compound	symmetry	method	avg. Bader charge (Ba) [e]	avg. Bader charge (V) [e]	avg. Bader charge (As) [e]	avg. Bader charge (O) [e]
monoclinic BaV2O10As2	Cc	r2SCAN+U	1.70	2.16	2.84	-1.17